{"formula": "TiNbCoAl5", "sg": "P4/mmm", "xc": "r²SCAN+rVV10", "formation energy per atom [eV atom⁻¹]": -0.28}
{"formula": "RbScO2", "sg": "P63/mmc", "case": "+1% uniaxial strain along [1-100]", "xc": "CAM-B3LYP", "frequency of the lowest Γ-point optical mode (negative values denote imaginary frequencies) [cm^-1]": 67.86}
{"formula": "HfTaB4", "sg": "Immm", "xc": "hybrid DFT (HSE06)", "D(E) averaged from about 0.2 eV below to about 0.2 eV above E_F [states/eV per atom]": 0.197}
{"formula": "ordered PbSe1.25S0.75", "sg": "Cm", "xc": "DFT (r2SCAN)", "mean S–neighbor distance (3 nearest neighbors) [angstrom]": 2.703, "mean Se–neighbor distance (3 nearest neighbors) [angstrom]": 2.819}
{"formula": "Rb2In2PbSn", "sg": "P4mm", "xc": "DFT (LDA)", "frequency of the lowest Γ-point optical mode (negative values denote imaginary frequencies) [cm^-1]": 30.20}
{"formula": "SrO (strontium oxide)", "sg": "P63/mmc", "case": "started as wurtzite", "experiment": "SrO (Fm-3m): band gap 5.8 eV", "xc": "DFT (r2SCAN)", "calculated energy gap [eV]": 3.03}
{"formula": "GaPS2TeSe", "sg": "P1", "xc": "DFT (r2SCAN)", "m_e* [m₀]": 0.85}
{"formula": "W3Se2Te4", "sg": "P-6m2", "case": "-1.6% uniaxial strain along [0001]", "xc": "r²SCAN+rVV10", "E_strained − E_unstrained [meV atom⁻¹]": 0.886, "longitudinal stress in uniaxial tension (+) or compression (−) [GPa]": -0.748}